1. InSb (F-43m) with Te replacing 3.12% of the Sb atoms (4.5×10²⁰ cm⁻³), periodically arranged neutral impurities, cell dimensions from r2SCAN+rVV10 for the undoped crystal, no spin-orbit interaction: r²SCAN (remark: not checked against measurements) folding-corrected band slope dE/dk at the Fermi surface relative to the undoped band's 0.98, spectral weight retained by the unfolded band at EF 97 %, fraction of the band's weight on tellurium at the Fermi surface 2.4 %, percentage contribution of the replaced atom to the undoped band at the Fermi level 1.4 %
2. Si_Ti-doped cubic SrTiO3 (Pm-3m) at 12.5% Ti-site occupancy (2.1×10^21 cm^-3), periodic dopants in the neutral charge state, lattice vectors of the r2SCAN-relaxed undoped host, spin-orbit effects omitted: TASK on r2SCAN geometries (remark: not checked against measurements) CB velocity ratio (doped/undoped, corrected for zone folding, at the EF expected for 1 e⁻ per dopant) 0.94, Bloch spectral weight of the unfolded CB where EF would lie if each dopant donated one electron 89 %, Si contribution to the conduction band at the energy reached by filling it with one electron per dopant 0.1 %, replaced-atom character of the undoped conduction band at the energy corresponding to a filling of one electron per dopant 12 %